{"formula": "bcc tungsten (110) junction containing 7 boron atoms per square nanometre at the interface", "case": "from bottom to top, no twist between close-packed directions", "xc": "r2SCAN + Landauer transport", "remark": "this method missed its lab check on sharp joins of pure metals; an idealized interface", "ASR (area-specific resistance) [fΩ m²]": 0.498, "mean electron reflectivity [%]": 28.5, "areal Landauer conductance [×10¹⁵ S/m²]": 0.5724}
{"formula": "elementary step SiC* -> C* + Si* on the Ir(211) surface", "xc": "r2SCAN+rVV10//rev-vdW-DF2", "remark": "the same calculation in rev-vdW-DF2 missed its lab check", "activation energy (Ea) relative to the adsorbed reactant state [eV]": 0.42}
{"formula": "amorphous InGaZnO_x (In/Ga/Zn molar ratio 2/2/1)", "case": "O atom (bonded to 2 In and 1 Ga; 3.68 Å from the defect) at interstitial H (charge -1; as a hydroxyl; nearest metals In at 2.5 Å, In at 2.7 Å, Ga at 2.8 Å, In at 2.8 Å and In at 2.9 Å)", "xc": "HSE06 on r2SCAN geometries", "remark": "such values missed their lab check; a learned potential made the glass; metals trap two of the electrons, and in HSE06 such forms are almost never as stable as charge +1", "electric quadrupole coupling constant C_Q of the O-17 nucleus [MHz]": 5.38}
{"formula": "amorphous InGaZnO4 (cooled at 270 K/ps)", "case": "O atom (bonded to 1 In, 1 Ga and 2 Zn; 3.89 Å from the defect) at interstitial H (charge +1; as a hydroxyl; nearest metals Zn at 2.3 Å, In at 2.5 Å, Zn at 2.8 Å, In at 2.9 Å and Zn at 3.1 Å)", "xc": "HSE06 on r2SCAN geometries", "remark": "such values missed their lab check; a learned potential made the glass; the sign means little, as η is near 1", "electric quadrupole coupling constant C_Q of the O-17 nucleus [MHz]": -2.32}
{"formula": "CSi", "sg": "P63mc", "case": "interstitial lithium at a (0001) triple Shockley-type stacking fault, (5,3) in Zhdanov notation,, 4H polytype, Zhdanov notation read toward the Si face, charge state +1, relative to its most stable bulk site on the lower-energy side of the polar fault", "xc": "HSE06 on r2SCAN geometries (VASP)", "remark": "not checked against measurements; uncertain by about 0.01 eV from the potential step across the fault", "relative energy of the site coordinated by 4 C, 2.2 Å from the fault centre towards the anion-terminated face [eV]": 0.130, "relative energy of the site coordinated by 4 C, 4.7 Å from the fault centre towards the anion-terminated face [eV]": 0.063}
{"formula": "[In(NH3)3(OH)(H2O)2]²⁺ in aqueous solution", "case": "octahedral, S = 0", "xc": "ωB97M-V/SMD//B3LYP-D4 with no outer waters", "lowest Wiberg bond order from In to ammonia": 0.36, "highest Wiberg bond order from In to ammonia": 0.37, "WBO(In–OH)": 0.57, "In–O(H2O) WBI": 0.24}
{"formula": "(101) surface of α-cristobalite SiO2 with 4.9 Q³ silanols/nm²", "case": "band of the bend of CH bonded to two C and Hf (mixed with the C-C stretch of CH bonded to two C and Hf; the highest in wavenumber of 6 such; 2 modes per cell) at the reacting site after the step O-Hf(C5H5)(NMe2)2* → O-HfH(C5H5)(NMe2)* + MeN=CH2 (earlier: HfCp(NMe2)3 binds at O-H and loses NMe2 as HNMe2), A_cell = 1.6 nm²", "xc": "DFT (PBEsol)", "remark": "not checked against measurements; the product may have lower forms; rough, from few k-points", "IIR per cell (in-plane, x + y) [km/mol]": 15}
{"formula": "beta-Ga2O3", "sg": "C2/m", "case": "N on O's site, charge 0, spin 1/2, on the O site with 3 Ga at a mean 1.87 Å, about Cs symmetry, nucleus: Ga with 5 O at 1.95 to 2.11 Å and 1 N at 1.96 Å, 1.96 Å from the atom with the most spin", "xc": "r2SCAN on HSE06 geometries", "remark": "the isotropic part lacks core polarization; in a test radical the isotropic part was over 25% off the all-electron value", "Fermi contact term for ⁶⁹Ga [MHz]": -116, "b(⁶⁹Ga) (axial hf term, A∥ = a + 2b) [MHz]": 2.05}
{"formula": "unmodified molybdenum (110)", "case": "ordered monolayer of the phosphonic acid C10H6F17O3P (R-PO(OH)2 → RPO3H* + ½ H2, R = 1H,1H,2H,2H-perfluorodecyl), 3.58 molecules/nm², 1 per cell", "xc": "optB88-vdW on rev-vdW-DF2 geometries", "remark": "not checked against measurements", "reaction energy per molecule relative to the uncoated surface and gas-phase molecules (negative = favorable) [eV]": -3.97}
{"formula": "bare Si0.5Ge0.5(100), with buckled dimers (p(2×2))", "case": "one impact of a neutral 25 eV Ar atom, incident along the normal, aimed at a point 0.1 Å from the middle of the widest gap between the top atoms, on a line that passes 0.51 Å from Ge 2.9 Å below the top and 1.52 Å from Ge 4.3 Å below the top, slab at 0 K", "xc": "r2SCAN molecular dynamics", "remark": "one trajectory, not a mean", "kinetic energy of the atoms remaining in or on the target in the last MD frame (527 fs) [eV]": 4.39, "final ΔE_pot (t = 527 fs) [eV]": 7.15, "energy dissipated by the damping representing the surrounding solid by the end of the 527 fs run [eV]": 6.90}
{"formula": "metal-insulator-metal stack (monoclinic HfO2(001), Ti3AlC(001) electrodes)", "case": "Al atom (bonded to 12 Ti at 2.82 to 3.06 Å; 4.1 Å into the electrode from the electrode's outer plane) in a stack", "xc": "PBEsol ΔSCF on r2SCAN geometries", "remark": "atoms' shifts narrowly missed their lab check; one small model of the interface; the stack's own moments are left out", "Al 2p BE (vs. EF, calibrated to one measured line) [eV]": 72.44}
{"formula": "reaction 3 RhH(PF3)4(g) + 4 SiH4(g) → Rh3Si4(s) + 12 PF3(g) + 19/2 H2(g)", "xc": "optB88-vdW//rev-vdW-DF2", "remark": "this method missed its lab check, putting depositions too far uphill", "reaction energy (electronic) [eV]": 0.50, "reaction free energy ΔG(T = 200 °C, pi = 1 bar for each gas) [eV]": -9.99, "reaction free energy ΔG(T = 300 °C, pi = 1 bar for each gas) [eV]": -11.95, "reaction free energy ΔG(T = 400 °C, pi = 1 bar for each gas) [eV]": -13.91}